DFT results

Crystal & Case & Functional & Remark & Result \\
\hline
amorphous In-Ga-Zn-O (In:Ga:Zn = 2:1:3) & O atom (neighbours Zn at 1.92 Å (which has 4 O), Zn at 1.94 Å (4 O), Zn at 1.97 Å (5 O), Zn at 1.98 Å (4 O)), quenched sample no. 7, free of defects, convolved with a 1 eV broadening function, energies calibrated on the observed peak of ZnO & r2SCAN with a full core hole & not checked against measurements; a learned potential made the glass & peak cross-section of the O K-edge absorption (1st of 3 peaks) 0.73 Mb; peak cross-section of the O K-edge absorption (2nd of 3 peaks) 0.96 Mb; peak cross-section of the O K-edge absorption (3rd of 3 peaks) 0.85 Mb \\
amorphous Ga-Zn oxide (Ga:Zn = 1:5) & O atom (neighbours Zn at 1.89 Å (which has 4 O), Zn at 1.96 Å (4 O), Zn at 1.99 Å (4 O), Zn at 2.00 Å (4 O)), defect-free, quenched sample 1, 1 eV broadening, energy scale calibrated to ZnO's measured peak & LAK with a full core hole on r2SCAN geometries & not checked against measurements; a learned potential made the glass & peak cross-section of the O K-edge absorption (1st of 2 peaks) 1.22 Mb; peak cross-section of the O K-edge absorption (2nd of 2 peaks) 0.45 Mb \\
amorphous In-Ga-Zn-O (In:Ga:Zn = 1:4:1) & O atom (neighbours Ga at 1.81 Å (which has 4 O), Zn at 1.98 Å (4 O), In at 2.08 Å (5 O)), quenched sample no. 4, free of defects, convolved with a 1 eV broadening function, energies calibrated on the observed peak of ZnO & r2SCAN with a full core hole & not checked against measurements; a learned potential made the glass & peak cross-section of the O K-edge absorption (1st of 3 peaks) 0.90 Mb; peak cross-section of the O K-edge absorption (2nd of 3 peaks) 0.85 Mb; peak cross-section of the O K-edge absorption (3rd of 3 peaks) 0.43 Mb \\
amorphous InGaZnO$_{4}$ quenched at 3 K/ps & O atom (neighbours Ga at 1.85 Å (which has 4 O), Ga at 2.04 Å (5 O), Ga at 2.19 Å (5 O), In at 2.19 Å (7 O)), quenched sample no. 7, free of defects, convolved with a 1 eV broadening function, energies calibrated on the observed peak of ZnO & r2SCAN with a full core hole & not checked against measurements; a learned potential made the glass & peak cross-section of the O K-edge absorption (1st of 3 peaks) 1.11 Mb; peak cross-section of the O K-edge absorption (2nd of 3 peaks) 0.85 Mb; peak cross-section of the O K-edge absorption (3rd of 3 peaks) 0.38 Mb \\